{"formula": "La2Rh3ZnGe4", "sg": "P-4m2, tetragonal", "xc": "r2SCAN meta-GGA", "CIELAB lightness": 74, "CIE a*": 2, "color parameter b*": 5, "C*_ab": 6}
{"formula": "LaMgNi2", "sg": "Pnma, orthorhombic", "xc": "r2SCAN meta-GGA", "CIELAB lightness": 81, "CIE a*": 0.00, "color parameter b*": 1, "C*_ab": 1}
{"formula": "ZrNiPdGa", "sg": "F-43m, cubic", "xc": "r2SCAN meta-GGA", "CIELAB lightness": 73, "CIE a*": 0.00, "color parameter b*": 2, "C*_ab": 2}
{"formula": "BaSc4Zn5", "sg": "P4/mmm, tetragonal", "xc": "r2SCAN meta-GGA", "CIELAB lightness": 76, "CIE a*": 1, "color parameter b*": -1, "C*_ab": 1}
{"formula": "Mg2In8Bi", "sg": "P4/mmm, tetragonal", "xc": "r2SCAN meta-GGA", "CIELAB lightness": 94, "CIE a*": -1, "color parameter b*": 0.00, "C*_ab": 1}
{"formula": "SrAg7Al5", "sg": "Imm2", "xc": "r2SCAN meta-GGA", "CIELAB lightness": 86, "CIE a*": -1, "color parameter b*": 1, "C*_ab": 1}
{"formula": "Sc3Mg2Ir", "sg": "Cmmm", "xc": "r2SCAN meta-GGA", "CIELAB lightness": 79, "CIE a*": -1, "color parameter b*": 9, "C*_ab": 9}
{"formula": "Ti5AlSb3", "sg": "P6_3/mcm, hexagonal", "xc": "r2SCAN meta-GGA", "CIELAB lightness": 75, "CIE a*": 0.00, "color parameter b*": 6, "C*_ab": 6}
{"formula": "Ca2Cu4SnAs3", "sg": "P-4m2", "xc": "r2SCAN meta-GGA", "CIELAB lightness": 67, "CIE a*": 3, "color parameter b*": -4, "C*_ab": 5}
{"formula": "Zr2RhAl3", "sg": "P6_3/mmc, hexagonal", "xc": "r2SCAN meta-GGA", "CIELAB lightness": 77, "CIE a*": 0.00, "color parameter b*": 5, "C*_ab": 5}
{"formula": "Mn2ZnC", "sg": "P63/mmc", "xc": "r2SCAN meta-GGA", "CIELAB lightness": 75, "CIE a*": 2, "color parameter b*": 2, "C*_ab": 3}
{"formula": "Sc6SnGe2S3", "sg": "C2/m, monoclinic", "xc": "r2SCAN meta-GGA", "CIELAB lightness": 73, "CIE a*": -1, "color parameter b*": 7, "C*_ab": 7}
{"formula": "Y6Ge2PTe3", "sg": "C2/m, monoclinic", "xc": "r2SCAN+rVV10", "CIELAB lightness": 65, "CIE a*": 2, "color parameter b*": 2, "C*_ab": 3}
{"formula": "CaPdAuGe", "sg": "P4/nmm, tetragonal", "xc": "r2SCAN meta-GGA", "CIELAB lightness": 74, "CIE a*": -2, "color parameter b*": 3, "C*_ab": 4}
{"formula": "Sr2ErReO6", "sg": "Fm-3m, cubic", "xc": "r2SCAN meta-GGA", "CIELAB lightness": 39, "CIE a*": -1, "color parameter b*": -6, "C*_ab": 7}
{"formula": "Y6Mg2C", "sg": "C2/m, monoclinic", "xc": "r2SCAN meta-GGA", "CIELAB lightness": 74, "CIE a*": -2, "color parameter b*": 9, "C*_ab": 9}
{"formula": "HoRhGe2", "sg": "Immm, orthorhombic", "xc": "r2SCAN meta-GGA", "CIELAB lightness": 74, "CIE a*": 0.00, "color parameter b*": 0.00, "C*_ab": 0.00}
{"formula": "Pd8Zn2In", "sg": "C2/m, monoclinic", "xc": "r2SCAN meta-GGA", "CIELAB lightness": 82, "CIE a*": 1, "color parameter b*": 5, "C*_ab": 5}
{"formula": "CuInS2", "sg": "R3m, rhombohedral", "xc": "r2SCAN meta-GGA", "CIELAB lightness": 57, "CIE a*": 2, "color parameter b*": -1, "C*_ab": 2}
{"formula": "HfCrAs2", "sg": "P-3m1", "xc": "r2SCAN meta-GGA", "CIELAB lightness": 70, "CIE a*": 4, "color parameter b*": -1, "C*_ab": 4}
{"formula": "Ba2Pd6BiAs", "sg": "R-3m, rhombohedral", "xc": "r2SCAN meta-GGA", "CIELAB lightness": 76, "CIE a*": -2, "color parameter b*": 5, "C*_ab": 5}
{"formula": "La2AgAu3Zn4", "sg": "P-4m2, tetragonal", "xc": "r2SCAN meta-GGA", "CIELAB lightness": 84, "CIE a*": -1, "color parameter b*": 11, "C*_ab": 11}
{"formula": "Mg2Zn3Al2", "sg": "C2/m, monoclinic", "xc": "r2SCAN meta-GGA", "CIELAB lightness": 93, "CIE a*": -2, "color parameter b*": -2, "C*_ab": 3}
{"formula": "Ta2NbP", "sg": "Cmcm, orthorhombic", "xc": "r2SCAN meta-GGA", "CIELAB lightness": 78, "CIE a*": 2, "color parameter b*": 2, "C*_ab": 2}